First-principles data

Ge2N2O (Imm2), under uniaxial strain of -1.5% in the [010] direction by PBE+D3 -> conduction-band effective mass 0.33 m_e
Ba2O6PbZr (I4/m), under biaxial strain of +1.6% in the (001) plane by r2SCAN -> conduction-band effective mass 0.37 m_e
B6N5P (Cm), under biaxial strain of +1.2% in the (001) plane by GFN1-xTB (tight binding) -> conduction-band effective mass 1.69 m_e
BiIn3O6 (R3) by PBEsol -> conduction-band effective mass 0.86 m_e
O8ScTa2Y (C2) by PBE (remark: doubtful) -> conduction-band effective mass 1.47 m_e
O4SiSn (C2), (010) in-plane biaxial strain of +2.4%, no out-of-plane cell relaxation by PBE -> conduction-band effective mass 0.64 m_e
C3PbSi2 (Imm2), under uniaxial strain of +2.4% in the [010] direction by PBE -> conduction-band effective mass 0.29 m_e
BaO6SrTi2 (P4/mmm), [100] axis strained by +2.4%, remaining dimensions unchanged by RPBE -> conduction-band effective mass 0.62 m_e